Calculated properties

hcp Cu, Al_Cu defect, +1.5% biaxial strain in the (0001) plane, 1/36 doping by SG4 (remark: doubtful) → density of states N(E) averaged over approximately EF ± 0.4 eV 0.336 states/eV per atom
tetragonal Ti2FeIr in No. 123 by DFT (r2SCAN) → density of states N(E) averaged over approximately EF ± 0.4 eV 0.574 states/eV per atom, spin polarization around the Fermi energy 28.89 %, largest on-site spin moment 1.762 μ_B
tetragonal Pd10Au2SbAs in No. 139 by hybrid DFT (HSE06) → density of states N(E) averaged over approximately EF ± 0.4 eV 0.323 states/eV per atom
TiSnS2Se2 in Cm, As substituting for S (site 3 of 3), 1 in 12 by DFT (r2SCAN) → density of states N(E) averaged over approximately EF ± 0.4 eV 0.280 states/eV per atom
trigonal TaSn4S7Se3 in No. 156, V_Se⁰ defect (site 2 of 3), 45 atoms per supercell by r²SCAN+D3(BJ) → density of states N(E) averaged over approximately EF ± 0.4 eV 0.176 states/eV per atom
trigonal SnTe2 in No. 164, Te_Sn⁰ defect, 27 atoms per supercell by r²SCAN+D3(BJ) → density of states N(E) averaged over approximately EF ± 0.4 eV 0.486 states/eV per atom
CaRh2Si2 in I4/mmm, Ge substituting for Si, 1 in 10 by optB86b-vdW → density of states N(E) averaged over approximately EF ± 0.4 eV 0.358 states/eV per atom
hexagonal W2Fe3Si in No. 194, Hf_W defect, 25% Hf-doped by DFT (PBEsol) → density of states N(E) averaged over approximately EF ± 0.4 eV 1.053 states/eV per atom, spin polarization around the Fermi energy -22.77 %, total spin moment ms of the cell 7.968 μ_B, largest on-site spin moment 1.448 μ_B
Ti5Al2C3 MAX phase, Mg_Al defect, 1 of 8 replaced by r²SCAN+rVV10 → density of states N(E) averaged over approximately EF ± 0.4 eV 0.356 states/eV per atom
orthorhombic Ba2Zn3In4Ga in No. 21, Ge_In defect (site 2 of 3), 1 of 12 replaced by DFT (PBEsol) → density of states N(E) averaged over approximately EF ± 0.4 eV 0.381 states/eV per atom
tetragonal Zr4NbGa3 in No. 140 by DFT (PBEsol) → density of states N(E) averaged over approximately EF ± 0.4 eV 0.960 states/eV per atom, GH 55.75 GPa, Hill Young's modulus EH 146.2 GPa, C11 226.5 GPa, C12 92.84 GPa, C13 79.86 GPa
eta-Mn3N2 in I4/mmm, V substituting for Mn (5-fold site), 16.7% V by DFT-LDA (remark: not the ground state) → density of states N(E) averaged over approximately EF ± 0.4 eV 0.913 states/eV per atom, spin polarization around the Fermi energy -14.36 %, total spin moment ms of the cell 12.97 μ_B, largest on-site spin moment 2.743 μ_B
RhPdBi4 in P4/mmm by DFT (r2SCAN) → density of states N(E) averaged over approximately EF ± 0.4 eV 0.507 states/eV per atom, GH 23.84 GPa, Hill Young's modulus EH 65.51 GPa, C11 118.3 GPa, C12 80.81 GPa, C13 62.17 GPa
orthorhombic Ta5Si3 in No. 69, Cr_Si defect (9-fold site), 1 of 12 replaced by mBEEF → density of states N(E) averaged over approximately EF ± 0.4 eV 0.412 states/eV per atom
MnNi4Si5Ge in Cm by DFT (r2SCAN) → density of states N(E) averaged over approximately EF ± 0.4 eV 0.342 states/eV per atom, spin polarization around the Fermi energy -10.51 %, largest on-site spin moment 4.023 μ_B, enthalpy of mixing ΔH_mix from the I-42m end members MnNi4Ge6 and MnNi4Si6 4.503 meV atom⁻¹
CuAuO2 in I4122 by DFT-LDA → density of states N(E) averaged over approximately EF ± 0.4 eV 0.467 states/eV per atom